DFT results

Task: estimate the r2SCAN+rVV10 result for the reaction Al-N + HF → Al-F + H-N of one molecule with one Al-N bond in amorphous AlN network (at one 1.86 Å bond picked for a low product, with the attacked Al bonded to 4 N, and the leaving N to 4 Al at angles of 94°, 101° and 139° to the bond, in the product) (remark: a learned potential made the glass; other bonds change too; the molecule falls apart with no barrier; the attacked bond doesn't fully break).
Answer: distance from the attacked Al to the leaving N 1.96 Å, distance from the attacked Al to the molecule's F 1.89 Å, distance from the molecule's F to the transferred H 3.30 Å and distance from the leaving N to the transferred H 1.03 Å

Task: estimate the LAK on r2SCAN geometries result for Fd-3m Si with [Sb_Si] = 1.5×10²¹ cm⁻³ (3.12% of lattice sites) (periodic array of neutral dopants, at the undoped r2SCAN lattice, no spin-orbit coupling) (remark: the same calculation in HSE06 missed its lab check).
Answer: calculated change in the band gap (undoped host with as many electrons in jellium) -0.009 eV, optical effective mass (undoped host with as many electrons in jellium) 0.388 m_e and unscreened plasma energy (undoped host with as many electrons in jellium) 2.35 eV

Q: What does r2SCAN give for Zr on W's site in amorphous W2N (mean over sites) (remark: not checked against measurements; a learned potential made the glass; some hops end in hardly any well; some hops differ from the host atom's; sites were chosen for an easy hop of the host's atom)?
A: The activation energy of the vacancy hop relative to W's own (barrier difference less binding) is -1.70 eV.

Q: What does r2SCAN give for the H-H pair (interstitial H) in aluminium [Fm-3m] (108-site supercell, 3.61 Å apart, sharing 1 host neighbour, each H beside 4 Al) (remark: not checked against measurements)?
A: The binding energy (positive if they attract) is -0.019 eV.

Q: What does r2SCAN+rVV10 give for the etch step (*Si)SiH3 + H(g) → *Si• + SiH4(g) (H• breaking the last Si-Si back bond; once the site has reacted with 2 H2) on Si0.5Ge0.5(100)-(2×1), with one H on each dimer atom (at a site with one Si that starts bonded to H at 1.48, H at 1.49, H at 1.49 and Si at 2.35 Å, whose 2.35 Å bond breaks, 1.22 nm² cell) (remark: may include the relief of strain in an etched pit; one random arrangement of the alloy)?
A: The zero-point correction to the reaction energy (from the separated reactants to the separated products) is 0.15 eV.

Task: estimate the HSE06 on r2SCAN+rVV10 geometries result for Pca2₁ HfO$_{2}$ with 3.12% Ba on cation sites, compensated by vacancies on 1.56% of O sites ((111) film at -3% biaxial strain, one quasi-random Hf31BaO63 cell, uniform polarization reversal with oxygen crossing the cation planes, through Pbcm) (remark: not checked against measurements).
Answer: switching barrier 143.1 meV per formula unit

Task: estimate the r2SCAN result for a Ga atom (bonded to 4 O; 3.51 Å from the defect) at an O vacancy holding two H (charge 0; as two H on metals; the missing O was bonded to 2 Ga and 1 Zn; nearest metals Ga at 1.8 Å, Zn at 1.9 Å, Ga at 2.2 Å, Zn at 3.2 Å and Ga at 3.2 Å) in amorphous Ga-Zn oxide (Ga:Zn = 1:1) (remark: not checked against measurements; a learned potential made the glass; with the core hole its sign may differ).
Answer: initial-state Ga 1s binding-energy shift (relative to its element's mean in the defect-free film) -0.21 eV and initial-state Ga 1s binding-energy shift (relative to the same atom without the defect) -0.30 eV

Task: estimate the rev-vdW-DF2 result for SiH$_{3}$SiH$_{2}$(ads) on C54-TiSi$_{2}$(111) (Si-term., 8.8 Br/nm² preadsorbed) (1.36 nm² cell) (remark: the surface itself rearranges; the layer rearranges into a higher form than its reference, and a lower one may exist; an adsorbed state may be short-lived; the layer has a lower arrangement that the search missed; the search may have missed a lower arrangement of the layer; may include a further rebuilding of the surface; the layer is metastable).
Answer: net Bader charge on the adsorbate 0.09 e, work function change on adsorption -0.14 eV and highest harmonic wavenumber of the adsorbate 2177 cm-1

Task: estimate the r2SCAN result for an O atom (bonded to 2 Ga and 1 Zn at 1.86 to 1.96 Å) in InGaZnO$_{4}$ in a low-density amorphous state at 5.53 g/cm³ (defect-free, quenched sample 4) (remark: such values missed their lab check; a learned potential made the glass).
Answer: quadrupole coupling C_Q of ¹⁷O 5.59 MHz and field-gradient asymmetry η 0.11

Q: What does r2SCAN-D4/SMD//B3LYP-D4 give for Si-O acid hydrolysis of Si(OH)$_{3}$-OH by H$_{3}$O⁺(aq) (3 further explicit waters, etchant at 1 mol/L, associative path) (remark: this method missed its lab check; probably too high, as the hydronium must stay beside the bond)?
A: The Gibbs energy barrier at 25 °C (largest rise from the reactants or any minimum reached first) is 64.9 kJ/mol and the log10 of the Eyring rate per bond in s⁻¹ (25 °C, 1 mol/L of etchant) is 1.4.

Q: What does r2SCAN+rVV10 give for wurtzite GaN with La on 16.7% of the cation sites ((0001) film at +2% biaxial strain, one quasi-random Ga40La8N48 cell, single domain)?
A: The clamped-ion piezoelectric constant e33 is -0.88 C/m², the internal-strain part of the piezoelectric constant e33 is 2.04 C/m² and the clamped-ion elastic constant C33 is 353 GPa.

Q: What does optB88-vdW//r2SCAN+rVV10 give for an inhibitor layer of ethanol (bound by EtOH + OH* → C2H5O* + H2O) on OH-terminated amorphous SiO$_{2}$ (4.1 OH nm⁻²) (1.45 nm² cell) (remark: r2SCAN+rVV10 missed its lab check on layers' densities and losses; one patch of a glass that a learned potential made; the slab has a lower form; this layer may not form)?
A: The reaction energy per added molecule (from 0 to 0.7 per nm²) is -0.29 eV, the reaction energy per added molecule (from 0.7 to 1.4 per nm²) is -0.26 eV, the reaction energy per added molecule (from 1.4 to 2.1 per nm²) is -0.23 eV, the reaction energy per added molecule (from 2.1 to 2.8 per nm²) is -0.13 eV, the reaction energy per added molecule (from 2.8 to 3.4 per nm²) is -0.08 eV and the reaction energy per added molecule (from 3.4 to 4.1 per nm²) is 0.26 eV.

Q: What does HSE06 give for polar orthorhombic (Pca21) ZrO$_{2}$ with Si on 6.25% of the cation sites (stress-free, one quasi-random Zr30Si2O64 cell) (remark: not checked against measurements; the polar phase is strongly distorted)?
A: The lattice constant a is 5.318 Å, the lattice constant b is 5.044 Å and the lattice constant c is 5.061 Å.

Q: What does harmonic transition-state theory on RPBE//rev-vdW-DF2 give for dissociation of adsorbed SiF$_{3}$ into SiF$_{2}$* and F* on Si-terminated TaSi$_{2}$(10-12) (remark: a lower minimum than the products' lies just after the saddle)?
A: The log10 of the backward rate constant in s⁻¹ (300 °C, per site at unit coverages) is 13.1.

Q: What does PBE0-D3(BJ) give for the gas-phase reaction Sr(MeCp)2 → Sr(MeCp) + MeCp?
A: The shortest Sr-C distance to the leaving ligand in the reactant is 2.767 Å, the longest Sr-C distance to the leaving ligand in the reactant is 2.779 Å, the total Wiberg-Mayer bond order to the leaving ligand is 0.35, the Bader charge on the leaving ligand in the reactant is -0.76 e and the electronic dissociation energy to unrelaxed fragments is 376 kJ/mol.

Task: estimate the B2GP-PLYP-D3(BJ)//ωB97X-D3(BJ) result for gaseous CoCp(OH2) (name: aqua(cyclopentadienyl)cobalt) (remark: not checked against measurements; spin-contaminated).
Answer: adiabatic electron affinity (the anion is rearranged) 0.79 eV and anion vertical detachment energy (the anion is rearranged) 1.33 eV